{"compound": "AlCuHg₂Te₄", "space_group": "Pmn2₁", "system": "free carriers (electrons)", "method": "HSE06 with spin–orbit coupling", "Seebeck coefficient at 600 K (doping 1e+18 per cm³) [μV/K]": -272, "Seebeck coefficient at 600 K (doping 1e+19 per cm³) [μV/K]": -115, "Seebeck coefficient at 600 K (doping 1e+20 per cm³) [μV/K]": -87}
{"compound": "cubic Hf₃N₄", "method": "r²SCAN", "mean linear thermal expansion (100 K) [ppm/K]": 6.0, "mean linear thermal expansion (200 K) [ppm/K]": 8.6, "mean linear thermal expansion (300 K) [ppm/K]": 9.9, "mean linear thermal expansion (400 K) [ppm/K]": 10.6, "mean linear thermal expansion (500 K) [ppm/K]": 11.0, "mean linear thermal expansion (700 K) [ppm/K]": 11.3}
{"compound": "AgCaO₉P₃", "space_group": "P-1", "system": "positive charge carriers (holes)", "method": "HSE06 with spin–orbit coupling", "remark": "The holes are so heavy that they may hop rather than move in bands, which the calculation assumes", "Seebeck coefficient at 600 K (doping 1e+18 per cm³) [μV/K]": 749, "Seebeck coefficient at 600 K (doping 1e+19 per cm³) [μV/K]": 550, "Seebeck coefficient at 600 K (doping 1e+20 per cm³) [μV/K]": 352, "Seebeck coefficient at 600 K (doping 1e+21 per cm³) [μV/K]": 149}
{"compound": "GeMgRh₄Zn₂", "space_group": "P4/mmm", "method": "r²SCAN", "highest phonon energy [meV]": 41}
{"compound": "OsSbTe", "space_group": "P21/c", "system": "at 600 K", "method": "r²SCAN", "frequency below which heat is carried in 100 nm grains (50%) [cm-1]": 83, "frequency below which heat is carried in 100 nm grains (90%) [cm-1]": 142}
{"compound": "AgGeInTe₄", "space_group": "I-4", "system": "positive charge carriers (holes)", "method": "r2SCAN with spin–orbit coupling", "remark": "The undoped crystal's own electrons and holes change the coefficient by 10 μV/K or more up to 10¹⁸ per cm³ at 900 K, and the second set's often at heavier doping and lower temperature too. Those values hang on the gap, and on giving electrons and holes the same relaxation time. r2SCAN usually makes a gap too narrow. HSE06 gives these bands a gap of 1.10 eV", "highest power factor over relaxation time (300 K) [×10¹⁰ W/(m K² s)]": 5.7, "highest power factor over relaxation time (600 K) [×10¹⁰ W/(m K² s)]": 19, "highest power factor over relaxation time (900 K) [×10¹⁰ W/(m K² s)]": 35}
{"compound": "AlCu₂InS₂Se₂", "space_group": "P1", "method": "r2SCAN with spin–orbit coupling", "remark": "The undoped crystal's own electrons and holes change the coefficient by 10 μV/K or more up to 10¹⁸ per cm³ at 900 K, and the second set's often at heavier doping and lower temperature too. Those values hang on the gap, and on giving electrons and holes the same relaxation time. r2SCAN usually makes a gap too narrow. HSE06 gives these bands a gap of 1.71 eV", "undoped Seebeck coefficient (best conducting, 600 K) [μV/K]": -463, "undoped Seebeck coefficient (best conducting, 900 K) [μV/K]": -349, "undoped Seebeck coefficient (second, 600 K) [μV/K]": -601, "undoped Seebeck coefficient (second, 900 K) [μV/K]": -404, "undoped Seebeck coefficient (third, 600 K) [μV/K]": -644, "undoped Seebeck coefficient (third, 900 K) [μV/K]": -400}
{"compound": "Ca₂LaO₆Sb", "space_group": "Pc", "method": "r²SCAN", "remark": "signs depend on the cell's orientation", "piezoelectric strain coefficient (d11) [pC/N]": 1.5, "piezoelectric strain coefficient (d12) [pC/N]": -2.4, "piezoelectric strain coefficient (d13) [pC/N]": 0.1, "piezoelectric strain coefficient (d15) [pC/N]": -2.9, "piezoelectric strain coefficient (d24) [pC/N]": -0.4, "piezoelectric strain coefficient (d26) [pC/N]": -1.2}
{"compound": "Ti2VO6", "space_group": "Pnnm", "method": "r2SCAN+U", "vibrational free energy (50 K) [meV/atom]": 74, "vibrational free energy (100 K) [meV/atom]": 73, "vibrational free energy (200 K) [meV/atom]": 66, "vibrational free energy (298 K) [meV/atom]": 53, "vibrational free energy (600 K) [meV/atom]": -21, "vibrational free energy (1000 K) [meV/atom]": -175}
{"compound": "AsMgO₅V", "space_group": "P2₁2₁2₁", "method": "r²SCAN", "rms displacement along one axis at 298 K (Mg) [Å]": 0.119, "rms displacement along one axis at 298 K (V) [Å]": 0.075, "rms displacement along one axis at 298 K (As) [Å]": 0.082, "rms displacement along one axis at 298 K (O) [Å]": 0.106}
{"compound": "BrH₂Tb", "space_group": "R-3m", "method": "r2SCAN+rVV10", "highest phonon frequency [cm-1]": 1342, "highest longitudinal phonon frequency at gamma [cm-1]": 1342, "mean phonon frequency [cm-1]": 569, "Debye temperature of the mean phonon frequency [K]": 1091, "widest phonon gap [cm-1]": 228, "zero point energy [meV/atom]": 105.8}
{"compound": "Ba₃CaMo₂O₉", "space_group": "C2", "method": "r2SCAN+U and HSE06", "electronic permittivity": 4.99, "ionic permittivity": 25.2, "refractive index": 2.23, "birefringence": 0.070, "reflectance below the gap": 0.146, "electronic polarisability [Å³ per formula unit]": 29.6}